DFT-r2SCAN gives a neutral C interstitial in Sc2CoNiGa10 (space group P4/mmm) (28-atom cell, from the pure elements) an E_f of 1.96 eV. DFT-r2SCAN gives neutral antisite B on the Fe sublattice (site 1 of 3) in Fe7B3 (iron boride) (space group P6_3mc) (supercell size: 40 atoms, chemical potential limit: Fe-rich) an E_f of 3.04 eV. r²SCAN+D3(BJ) predicts that a neutral Te vacancy (next to 2 Ti and 1 Zr) in ordered Zr0.5Ti0.5Te2 (space group P2/m) (24 atoms per supercell, pure elements as reference) has an E_f of 2.18 eV. PET-OMat-S (machine-learned potential) predicts that neutral antisite Ga on the Sc sublattice in Y2ScGa6 intermetallic (space group P-31m) (54 atoms per supercell, pure elements as reference) has an E_f of 2.60 eV. PET-MAD-S 1.6 (machine-learned potential) gives a neutral As-on-Si antisite in Nb5SiAs2 (space group C2/c) (32-atom cell, from the pure elements) an E_f of 0.76 eV. r²SCAN+D3(BJ) gives a neutral Se vacancy in HfS4Se2Zr2 (space group P-3m1) (63 atoms per supercell, pure elements as reference) an E_f of 3.31 eV. MACE-MPA-0 (machine-learned potential) predicts that a neutral N vacancy (site 2 of 3) in CN6Ti7 (space group C2/m) (42 atoms per supercell, pure elements as reference) has an E_f of 2.68 eV. PET-OMat-S (machine-learned potential) predicts that a neutral Rh vacancy in RhPt3Pd3 (space group R-3) (28-atom cell, from the pure elements) has an E_f of 0.88 eV. vdW-DF2 predicts that a neutral N vacancy (site 3 of 5) in Ga8N7P (space group Cm) (32 atoms per supercell, pure elements as reference) (remark: doubtful: it includes the strain energy of another functional's geometry) has an E_f of 2.48 eV. MACE-MPA-0 (machine-learned potential) gives a neutral O vacancy (site 2 of 4) in Ge2LuO7Y (space group C2) (33 atoms per supercell, pure elements as reference) an E_f of 4.14 eV. optPBE-vdW predicts that neutral antisite Zr on the Mg sublattice (site 1 of 2) in Mg4ZrNb3N8 (magnesium zirconium niobium nitride) (space group R-3m) (32 atoms per supercell, pure elements as reference) has an E_f of -1.37 eV. SevenNet-l3i5+D3(BJ) (machine-learned potential) gives neutral interstitial F in BiFS (space group Pnma) (24 atoms per supercell, pure elements as reference) an E_f of -1.01 eV. DFT-r2SCAN predicts that neutral antisite Al on the Sn sublattice in Sc6AlSn intermetallic (space group P4/mmm) (32 atoms per supercell, pure elements as reference) has an E_f of 0.71 eV. r²SCAN+D3(BJ)-ATM predicts that neutral interstitial Te in Hf2Se3TaTe3 (space group P3m1) (36 atoms per supercell, pure elements as reference) (remark: doubtful: it includes the strain energy of another functional's geometry) has an E_f of 1.82 eV. DFT-r2SCAN gives a neutral Nb vacancy in Ti2NbSi2 (titanium niobium silicide) (space group P4/mbm) (30 atoms per supercell, pure elements as reference) an E_f of 3.66 eV. DFT-HSE06 gives a neutral Sb vacancy (next to 4 In) in ordered In0.75Ga0.25P0.25Sb0.75 (space group R3m) (32 atoms per supercell, pure elements as reference) (remark: doubtful: it includes the strain energy of another functional's geometry) an E_f of 2.53 eV.